Computed values

Calculations on Sc on the Ga site in GaAl7N8 (Cm, no. 8) (an ordered alloy) with DD-RSH-CAM yield a distance from the Sc atom to its nearest neighbour, N (charge +1) of 2.01 Å, a displacement of the Sc atom from the lattice site (charge +1) of 0.10 Å, a distance from the Sc atom to its nearest neighbour, N (charge 0) of 2.03 Å and a displacement of the Sc atom from the lattice site (charge 0) of 0.06 Å.